Computed values

NH3* + O* → NH2* + OH* on Rh(111) (11.9 O/nm² precoverage), periodic surface cell of 1.01 square nanometres by harmonic transition-state theory on r2SCAN+rVV10//rev-vdW-DF2 (remark: the same calculation in rev-vdW-DF2 missed its lab check on clean surfaces' barriers; the slab's lower magnetic state isn't used) => 200 °C forward rate constant per site at unit coverages, log10(k/s⁻¹) -4.3, 300 °C forward rate constant per site at unit coverages, log10(k/s⁻¹) -1.4, 400 °C forward rate constant per site at unit coverages, log10(k/s⁻¹) 0.7, log10 of the backward rate constant in site⁻¹ s⁻¹ at 300 °C and unit coverages 7.7
BN (space group F-43m), Ni on B's site, charge -1, spin 1, about Cs symmetry, nucleus: B with 4 N at 1.51 to 1.59 Å, 2.59 Å from the atom with the most spin, mean of 2 alike by DFT-HSE06 (remark: in a test radical the isotropic part was over 25% off the all-electron value) => isotropic ¹¹B hyperfine coupling constant -1.73 MHz, axial part b of the boron-11 hyperfine tensor (where A∥ = a + 2b) 1.17 MHz